Computed values

2H-SnS2 [P-3m1], +2.25% shear strain between [1-100] and [0001] by r2SCAN+D3(BJ) -> average nearest-neighbor distance ⟨d_NN⟩ 2.567 Å, shortest S–neighbor distance in the first coordination shell 2.567 Å, first-shell S bond distance (max.) 2.573 Å
alpha-Sn [Fd-3m], +1.6% uniaxial strain along [001], other dimensions held by HSE03 -> calculated bandgap 0.00 eV [lab value: unstrained Sn (α (gray tin), Fd-3m): band gap 0.0 eV (zero-gap)]
Ga5PAs4 [No. 82] by DFT (LDA) (remark: without LO-TO splitting) -> highest optical phonon frequency at Γ 359 cm⁻¹
LaHfN2I [No. 11], 2 GPa by DFT-PBEsol (remark: without LO-TO splitting) -> highest optical phonon frequency at Γ 671 cm⁻¹